Task: estimate the PBEsol+U result for LiLa2O3H (space group Immm).
Answer: calculated direct band gap 2.631 eV

Task: estimate the r2SCAN result for In5PAs4 (space group I-4m2) (+2.4% biaxial strain in the (001) plane).
Answer: average volume per atom 29 Å³ per atom

Task: estimate the PBEsol result for Au2MgSiTe4 (space group I-4).
Answer: lowest Γ-point phonon frequency excluding acoustic modes (imaginary reported as negative) 16.82 cm⁻¹

Task: estimate the PET-OMat-S (machine-learned potential) result for intermetallic TiAl7 (space group Fm-3m).
Answer: heat of formation -0.2 eV atom⁻¹

Task: estimate the PBEsol result for Ba2SrHf3O9 (barium strontium hafnium oxide) (space group P-3m1).
Answer: Voigt–Reuss–Hill shear modulus 103.1 GPa, E_VRH 257.2 GPa, Poisson's ratio (Voigt–Reuss–Hill average) 0.248, longitudinal wave speed c_L in a polycrystal 6.151 km s⁻¹ and aggregate shear-wave velocity V_S 3.562 km s⁻¹

Q: What does AM05 give for LiYTe2 (lithium yttrium telluride) (space group I41/amd)?
A: The calculated direct band gap is 0.779 eV.

Task: estimate the PET-OMAD-S+D3(BJ) (machine-learned potential) result for Sc5CuS8 (scandium copper sulfide) (space group F-43m) (remark: without LO-TO splitting).
Answer: highest optical phonon frequency at Γ 394 cm⁻¹

Q: What does HSEsol give for Li2Sn2BrCl5 (space group P1)?
A: The average volume per atom is 25 Å³ per atom.

Q: What does r2SCAN give for RbZnLuBr6 (space group P312)?
A: The calculated direct band gap is 3.974 eV.

Task: estimate the PET-OMAD-S (machine-learned potential) result for HfNbC2 (hafnium niobium carbide) (space group P4/mmm).
Answer: heat of formation -0.8 eV atom⁻¹

Task: estimate the PET-MAD-S 1.6 (machine-learned potential) result for beta′-molybdic oxide (+4.5% shear strain between [010] and [001]).
Answer: E_strain 6.866 meV atom⁻¹ and shear stress τ 2.183 GPa

Q: What does r2SCAN+D3(BJ) give for WVS3Se (space group P3m1) (+1% biaxial strain in the (0001) plane)?
A: The average volume per atom is 19 Å³ per atom.

Task: estimate the PET-OMat-S (machine-learned potential) result for La4SnSeS2 (space group I-4m2).
Answer: aggregate shear-wave velocity V_S 2.347 km s⁻¹ and Debye temperature from elastic wave velocities 254.0 K

Q: What does HSE06 give for MgLu3O (space group Pmmm)?
A: The calculated energy band gap is 0.0 eV.

Task: estimate the HSE12 result for BaGaSi (barium gallium silicide) (space group P-6m2).
Answer: electronic DOS in a window of about ±0.4 eV centered on the Fermi energy 0.335 states/eV per atom and maximum zone-centre vibrational frequency of the computational cell 361.4 cm⁻¹

Task: estimate the PET-OMAD-S (machine-learned potential) result for tetragonal diplatinum silicide (+1.2% biaxial strain in the (100) plane) (remark: without LO-TO splitting).
Answer: highest optical phonon frequency at Γ 337 cm⁻¹

Task: estimate the r2SCAN result for intermetallic ZrIr2Pd (space group P4/mmm).
Answer: electronic DOS in a window of about ±0.2 eV centered on the Fermi energy 0.630 states/eV per atom, average electron speed at the Fermi level 5.011 10⁵ m/s, orientationally averaged unscreened plasma frequency 5.595 eV, ω_p (basal plane) 5.846 eV, ω_p ∥ c 5.056 eV and ρ_0λ averaged over transport directions 9.379 10⁻¹⁶ Ω m²

Task: estimate the PET-OMat-S+D3(BJ) (machine-learned potential) result for MgCdZn3Te5 (magnesium cadmium zinc telluride) (space group R3m).
Answer: lowest Γ-point phonon frequency excluding acoustic modes (imaginary reported as negative) 21.40 cm⁻¹, mean κ_lat (T = 300 K) 3.558 W/m·K, lattice thermal conductivity κ_⊥ (normal to c) at 300 K 4.167 W/m·K, c-axis κ_lat at 300 K 2.340 W/m·K and mean phonon thermal conductivity κ_ph at 300 K, excluding phonon-isotope scattering 3.637 W/m·K

Q: What does LDA give for CsPbO6I (space group P312) (at 20 GPa) (remark: doubtful)?
A: The average ε_∞ is 4.320 and the direction-averaged n(0) is 2.079.

Q: What does PET-OMAD-S (machine-learned potential) give for L12 ZrRh3?
A: The longitudinal wave speed c_L in a polycrystal is 5.600 km s⁻¹, the aggregate shear-wave velocity V_S is 3.047 km s⁻¹ and the Debye temperature from elastic wave velocities is 411.9 K.
In the lab, it shows a Debye temperature of 436 K (calorimetric).

Task: estimate the r2SCAN result for cuprous selenide (Cu2Se) (space group Pn-3m) (remark: without LO-TO splitting).
Answer: highest optical phonon frequency at Γ 334 cm⁻¹

Task: estimate the PBEsol result for BaAgSn (space group P63/mmc).
Answer: ρ(300 K) 80 μΩ·cm

Task: estimate the RPA@r2SCAN result for intermetallic Ag3Pd (space group I4/mmm).
Answer: heat of formation -0.1 eV atom⁻¹

Q: What does r2SCAN give for Ruddlesden-Popper Rb3Cd2Cl7 (remark: without LO-TO splitting)?
A: The highest optical phonon frequency at Γ is 248 cm⁻¹.